Computed values

With DFT (PBEsol), we obtain for Li$_{2}$YBiS$_{4}$ (C2/m, #12) a hole mass (harmonic mean over directions) of 0.910 m_e.
With DFT-LDA, we obtain for MnFeNi$_{6}$ (P4/mmm, #123) (remark: doubtful: it includes the strain energy of another functional's geometry) an energy of formation of -0.04 eV per atom.